First-principles data

ωB97X-D3(BJ) gives the pre-reactive complex for the protonolysis reaction Al(CH3)2(OH) + H2O → Al(CH3)(OH)2 + CH4 in the gas phase (spin-zero state) a S_rel (298 K, 1 bar, separated reactants as zero) of -140.7 J/(mol K) and a Hirshfeld partial charge summed over the first reactant's atoms of -0.24 e.